DFT results

When Pb substituting for Hg in stannite Cu2HgGeS4 (space group I-42m) (1 in 4) is calculated with GGA-PBEsol, the ΔE_sub is 0.2 eV. We ran rVV10 on substitutional Mn on the Sb site (MnSb) (site 3 of 3) in delta-Sb2Te (1/24 substitution) and found that its ΔE_sub is 1.6 eV. When substitutional Zn on the Ge site (ZnGe) (6-fold site) in titanite-type CaGe2O5 (space group C2/c, no. 15) (1/8 substitution) is calculated with r²SCAN, the ΔE_sub is 4.5 eV. We ran r2SCAN+SOC on substitutional Rh on the Ir site (RhIr) in CsCl-type AlIr (1/16 substitution) and found that its ΔE_sub is -0.3 eV. When substitutional As on the S site (AsS) (5-fold site) in CuS3SrY (space group Cmcm, no. 63) (1/18 substitution) is calculated with r²SCAN, the ΔE_sub is 3.0 eV. We ran r2SCAN+SOC on substitutional Ta on the Zr site (TaZr) (14-fold site) in AlNZr3 (space group Cmcm, no. 63) (1/18 substitution) (remark: doubtful: it includes the strain energy of another functional's geometry) and found that its ΔE_sub is 0.8 eV. We ran OFR2 on substitutional W on the Mo site (W_{Mo}) (site 2 of 3) in Mo6NbV (space group P4/mmm, no. 123) (1/24 substitution) (remark: doubtful: it includes the strain energy of another functional's geometry) and found that its ΔE_sub is -0.1 eV. When substitutional Cl on the S site (ClS) (site 1 of 2) in Pt3S4Se4Sn (space group P-3m1, no. 164) (1/16 substitution) is calculated with r2SCAN+D3(BJ)+SOC (remark: doubtful: it includes the strain energy of another functional's geometry), the ΔE_sub is 0.7 eV. We ran PET-OMAD-S (machine-learned potential) on substitutional As on the Bi site (AsBi) in AuBiIn (space group C2/m, no. 12) (1/8 substitution) and found that its ΔE_sub is 0.4 eV. When Hg substituting for In in InGa3Al2As6 (space group P1) (1 in 4) is calculated with optB86b-vdW (remark: doubtful: it includes the strain energy of another functional's geometry), the ΔE_sub is 1.2 eV. We ran r²SCAN on substitutional Ca on the Sn site (CaSn) in SnTi3 (space group Pm-3m, no. 221) (1/8 substitution) and found that its ΔE_sub is 3.8 eV. We ran r2SCAN+D4 on substitutional I on the Se site (ISe) in AuGaSe2 (space group P42/m, no. 84) (1/16 substitution) and found that its ΔE_sub is 1.4 eV. When substitutional Zr on the Ti site (ZrTi) in B2Ti (space group P-3m1, no. 164) (1/18 substitution) is calculated with r2SCAN+rVV10, the ΔE_sub is 0.7 eV. We ran DFT-LDA on substitutional S on the Se site (SSe) (site 1 of 4) in Se8Sn3Zr (space group P-1, no. 2) (1/16 substitution) (remark: doubtful: it includes the strain energy of another functional's geometry) and found that its ΔE_sub is -0.5 eV. We ran GGA-PBEsol on substitutional Fe on the Cr site (FeCr) (site 1 of 2) in CaCrF5 (space group C2/m, no. 12) (1/4 substitution) and found that its ΔE_sub is 2.0 eV. When substitutional Na on the Cu site (NaCu) in L12 Au3Cu (1/8 substitution) is calculated with HSE, the ΔE_sub is -0.4 eV. When substitutional Br on the Se site (BrSe) (site 1 of 2) in Se2TeZn3 (space group P3m1, no. 156) (1/8 substitution) is calculated with GGA-PBEsol, the ΔE_sub is 1.1 eV. When substitutional Ge on the Zn site (GeZn) in stannite-type Cu2SiTe4Zn (1/4 substitution) is calculated with MACE-MPA-0 (machine-learned potential), the ΔE_sub is 1.3 eV. We ran DFT-LDA on substitutional Cd on the In site (CdIn) (site 2 of 3) in Al3AsIn3P5 (space group P1, no. 1) (1/6 substitution) (remark: doubtful: it includes the strain energy of another functional's geometry) and found that its ΔE_sub is 1.1 eV. When Li substituting for Ni in NiB (space group Cmcm) (1 in 12) is calculated with MS-B86bl (remark: doubtful: it includes the strain energy of another functional's geometry), the ΔE_sub is 0.8 eV. We ran DFT-LDA on Be substituting for Mg in MgGeAs2 (space group I-42d) (1 in 10) (remark: doubtful: it includes the strain energy of another functional's geometry) and found that its ΔE_sub is 0.8 eV. We ran GGA-PBEsol on Cd substituting for Ca in Ca3InO (space group Pm-3m) (1 in 21) and found that its ΔE_sub is 1.1 eV. We ran DFT-LDA on substitutional Hg on the Ag site (HgAg) in AgCN4H4 (space group P-1, no. 2) (1/4 substitution) (remark: doubtful: it includes the strain energy of another functional's geometry) and found that its ΔE_sub is 0.8 eV. When substitutional P on the Te site (PTe) (site 1 of 2) in BiSc5Te4 (space group C2/m, no. 12) (1/12 substitution) is calculated with r²SCAN, the ΔE_sub is -1.6 eV. When substitutional Se on the As site (SeAs) (next to 4 In) in As4GaIn7P4 (space group Pmm2, no. 25) (1/8 substitution) is calculated with r2SCAN+D4 (remark: doubtful), the ΔE_sub is 0.0 eV. When La substituting for Ba in BaCuGe3 (space group I4mm) (1 in 5) is calculated with MACE-MPA-0 (machine-learned potential), the ΔE_sub is -0.4 eV. When substitutional Pb on the In site (PbIn) in Ca5In (space group P4/mmm, no. 123) (1/4 substitution) is calculated with DFT-LDA (remark: doubtful), the ΔE_sub is -0.3 eV. We ran GGA-PBEsol on substitutional Se on the Te site (SeTe) in SbSc2Te (space group P4/mmm, no. 123) (1/8 substitution) and found that its ΔE_sub is -0.9 eV. When substitutional Co on the Mg site (CoMg) in Mg6NSi2 (space group Fm-3m, no. 225) (1/48 substitution) is calculated with optPBE-vdW (remark: doubtful: it includes the strain energy of another functional's geometry), the ΔE_sub is 1.0 eV. We ran r²SCAN on Tl substituting for Al (next to 6 Al and 6 Mn) in MnAl2 (space group Cmcm) (1 in 24) (remark: not the ground state) and found that its ΔE_sub is 2.1 eV. We ran SevenNet-0 (machine-learned potential) on substitutional Pb on the In site (PbIn) in Al4AsInSb4 (space group R3m, no. 160) (1/4 substitution) and found that its ΔE_sub is 0.5 eV. We ran PET-OMat-S (machine-learned potential) on substitutional Pt on the Au site (PtAu) in AuCo4Ti (space group F-43m, no. 216) (1/4 substitution) and found that its ΔE_sub is -0.8 eV.